Calculated properties

When YPd6Sb (space group P4/mmm) is calculated with HSE (remark: doubtful: it includes the strain energy of another functional's geometry), the formation energy is -0.80 eV/atom.